Simulation summary

HSE06 predicts that K₂CuC₂O₆ (Fdd2) (under 3 GPa) (remark: doubtful) has a mean electron effective mass of 8.67 electron masses.
mTASK predicts that K2NiH4 (I4/mmm) (remark: doubtful) has a mean electron effective mass of 1.48 electron masses.
r2SCAN gives MgGeZn₄O₆ (P3) (fixed MgCdZn₄O₆ cell) (remark: doubtful: a control may not isolate what it is meant to, or may not be quite as described) a mean electron effective mass of 0.97 electron masses.
mTASK predicts that tetragonal bismuth oxybromide (P4/nmm) has a mean electron effective mass of 0.38 electron masses.
PBEsol predicts that OsIn3 (P42/mnm) has a mean electron effective mass of 0.54 electron masses.
GLLB-SC gives 2H delafossite silver aluminate (+3.6% shear, axes [112̄0] and [11̄00]) a mean electron effective mass of 0.53 electron masses.
rVV10 predicts that C₁₆H₄Cl₄N₄ (P1̄) (under biaxial strain of +1% in the (010) plane) (remark: doubtful) has a mean electron effective mass of 5.24 electron masses.
r2SCAN gives CsAgS₃ (C2/c) (under biaxial strain of -1% in the (001) plane) a mean electron effective mass of 0.50 electron masses.
SG4 predicts that RbY₂TlSe₄ (P6̄m2) (+2% (112̄0) biaxial strain, out-of-plane dimension fixed) (remark: doubtful) has a mean electron effective mass of 0.67 electron masses.
WC predicts that BaZrO₃ (barium zirconate) (I4/mcm) (+6.75% shear, axes [100] and [001]) has a mean electron effective mass of 0.49 electron masses.
r2SCAN predicts that HfO₂ (hafnium oxide) (Pbcn) has a mean electron effective mass of 1.00 electron masses.
r2SCAN predicts that SrSnO₃ (strontium stannate) (Imma) (under biaxial strain of -1% in the (100) plane) has a mean electron effective mass of 0.34 electron masses.
vdW-DF-cx predicts that SiAsS3 (C2/m) (remark: doubtful) has a mean electron effective mass of 0.59 electron masses.
AM05 gives In₂Al₃As₃Sb₂ (Imm2) (under biaxial strain of +1.5% in the (001) plane) a mean electron effective mass of 0.05 electron masses.
HSE06 gives Ba₂Sr₄N₃H₃ (C2/m) a mean electron effective mass of 0.58 electron masses.
r2SCAN+D3(BJ) predicts that Hf₄ZrS₆Se₄ (P3m1) (under 1 GPa) (remark: doubtful: the result may have an error that comes from the set-up or the analysis) has a mean electron effective mass of 0.64 electron masses.
PBEsol gives AlGaP₂Te₄Se₄ (P1) (+1% uniaxial strain parallel to [100]) a mean electron effective mass of 0.64 electron masses.
rev-vdW-DF2 gives Sn3S2Se4 (P3m1) a mean electron effective mass of 0.30 electron masses.
LDA predicts that LiLuNiPb (F4̄3m) has a mean electron effective mass of 0.63 electron masses.
AM05+U gives Pb₄CdS₂Se₃ (R3̄m) a mean electron effective mass of 0.13 electron masses.
rev-vdW-DF2 predicts that Ga₅Al₃Se₇S (P3m1) (+4.5% shear, axes [112̄0] and [0001]) has a mean electron effective mass of 0.20 electron masses.
HSE06 predicts that BaAl₂Zr₂O₈ (P3̄) has a mean electron effective mass of 0.53 electron masses.
LDA gives In2SeS (P-6m2) (+1% biaxial strain in the (0001) plane) (remark: doubtful: the gap is so narrow that the bands may be inverted) a mean electron effective mass of 0.07 electron masses.
PBEsol gives BAl2N2As (P3m1) a mean electron effective mass of 0.27 electron masses.